Formula	Symmetry	System	Functional	Result
CaAuZn2Ga	#42	-	HSE06 hybrid DFT	mean atomic volume 20 Å3/atom
Y3CuZn2	#123	(101) slab, 13.2 Å film	WC	electronic DOS in a window of about ±0.2 eV centered on the Fermi energy 0.987 states/eV per atom
β-MoB2	R-3m	Pd substituting for Mo, 12.5% Pd	r2SCAN meta-GGA	a 3.014 Å; c lattice constant 21.05 Å; mean dopant–neighbour distance over the 10 closest atoms 2.422 Å; ΔV_atom/V_atom 0.903 %
NpPd3	#194	(0001) slab, 7.1 Å film	MACE-MPA-0 (machine-learned potential)	surface energy 1.1 J/m^2